DFT results

Be3(PO4)2 [C2/c] was studied in DFT (r2SCAN), where its energy above the hull (EAH) equals 0.0 meV atom⁻¹, its cohesive energy equals 5.85 eV/atom and its density equals 2.87 g/cc.
Ta3FeRu2 [Cmmm] was studied in DFT (r2SCAN), where its reflectance at 450 nm equals 53 %, its reflectance at 550 nm equals 51 %, its reflectance at 633 nm equals 52 % and its reflectance at 650 nm equals 52 %.
Within r2SCAN+rVV10, SrSn2Se4 [Pnma] is found to have a hole effective mass along the a axis of 0.63 m0, an effective hole mass along the crystallographic c axis of 1.3 m0 and a hole effective mass along the b axis of 2.8 m0.
C12H14N2O2S4 [P21/c] was studied in r2SCAN+rVV10, where its effective hole mass along the crystallographic c axis equals 3.1 m0 and its hole effective mass along the b axis equals 9.9 m0.
MoFe3Pt12 [P4/mmm] was studied in DFT (r2SCAN), where its average net Bader charge per Mo atom equals 1.28 e, its average net Bader charge per Fe atom equals 1.04 e and its average net Bader charge per Pt atom equals -0.37 e.
Within DFT (r2SCAN), Sc4Co3Pd [P4/mmm] is found to have a magnetic moment per atom of 0.2 μB per atom.
Within DFT (r2SCAN), Rh6IrCu [P4/mmm] is found to have a formation energy of 0.0 eV/atom.
Within r2SCAN+rVV10, LaSc2Te4 [Cmcm] is found to have an interband part of Im ε(ω) at a photon energy of 3 eV of 12 and an interband part of Im ε(ω) at a photon energy of 5 eV of 9.1.
Within DFT (r2SCAN), Ba3Yb2O5Te [P4/mmm] is found to have a magnetic moment per atom of 0.0 μB per atom.
Within DFT (r2SCAN), TiNi2Pd3 [Cmmm] is found to have an abs. cross section per particle volume (small sphere in water, 400–700 nm) of 10 μm²/μm³ and an abs. cross section per particle volume (small sphere in water, 700–1350 nm) of 3.4 μm²/μm³.
CeIn2GaCl6 [P21/c] was studied in r2SCAN+U, where its volume per atom equals 31 Å³/atom.
Within DFT (r2SCAN), MgAu6In [I4/mmm] is found to have a L* value of 88, a CIE 1976 a* coordinate of -3, a CIELAB b* of 16 and a C*ab of 16.
C30H30HgN4 [P-1] was studied in r2SCAN with spin–orbit coupling, where its valence-band spin splitting equals 0.00 meV, its spin-splitting coefficient αVB equals 0.00 eV Å, its SOC-induced conduction-band spin splitting equals 0.00 meV and its conduction band spin splitting parameter αc equals 0.00 eV Å.
Ni7As2Te [I4/mmm] was studied in DFT (r2SCAN), where its ρλ figure of merit along the worst transport axis equals 45.5 ×10⁻¹⁶ Ω m².
BaIrGa [P63/mmc] was studied in DFT (r2SCAN), where its reflectance at 450 nm equals 53 %, its reflectance at 550 nm equals 57 %, its reflectance at 633 nm equals 56 % and its reflectance at 650 nm equals 53 %.
TaNb14Sb [P4/mmm] was studied in DFT (r2SCAN), where its L* value equals 79, its CIE 1976 a* coordinate equals 4, its CIELAB b* equals 1 and its C*ab equals 4.
BaCaMg2Ge2 [P-3m1] was studied in DFT (r2SCAN) (remark: metallic, and in good metals electrons carry most of the heat), where its K/μ equals 1.35, its longitudinal sound velocity equals 4.65 km/s, its vt equals 2.84 km/s, its vm equals 3.14 km/s, its TD equals 313 K and its glass limit of κ_lat equals 0.65 W/(m·K).
Ba2Mg3Si4 [C2/m] was studied in DFT (r2SCAN), where its 46 component of the elastic stiffness tensor in Voigt notation equals 4.3 GPa.
Within DFT (r2SCAN), TaCoB2 [Pnma] is found to have a Co NQCC (absolute value) of 23.1 MHz and a highest zero-field quadrupole resonance frequency of the Co nuclei of 4.85 MHz.
Within r2SCAN+U, Ce(SO4)(OH) [P21/c] is found to have a 11 component of the elastic stiffness tensor in Voigt notation of 130 GPa, a 12 component of the elastic stiffness tensor in Voigt notation of 43.6 GPa, a 13 component of the elastic stiffness tensor in Voigt notation of 74.6 GPa, a 22 component of the elastic stiffness tensor in Voigt notation of 143 GPa, a 23 component of the elastic stiffness tensor in Voigt notation of 60.7 GPa and a 33 component of the elastic stiffness tensor in Voigt notation of 109 GPa.
GdHoCu2O2Se2 [P4mm] was studied in hybrid DFT (HSE06) (remark: 4f levels left out), where its theoretical band gap Eg equals 2.4 eV.
monoclinic K3Na(SeO4)2 was studied in r2SCAN shifted to the HSE06 gap, where its direct absorption onset at α = 1 μm⁻¹ equals 6.77 eV, its theoretical blueshift of the absorption onset from the bandgap equals 0.81 eV, its direct absorption onset at α = 10 μm⁻¹ equals 7.09 eV, its direct absorption coefficient at 589 nm equals 0.00 per μm and its ideal solar cell efficiency for a 0.5 μm thick absorber with direct absorption only equals 0.0 %.
Rb2PbZnF6 [Fm-3m] was studied in DFT (r2SCAN), where its average Bader volume per Rb atom equals 25.9 Å³, its average Bader volume per Pb atom equals 20.3 Å³, its average Bader volume per Zn atom equals 8.4 Å³ and its average Bader volume per F atom equals 15.6 Å³.
C16H12Br2F2S2 [P-1] was studied in r2SCAN+rVV10, where its energy separation ΔE to the next valence band equals 0.00 eV.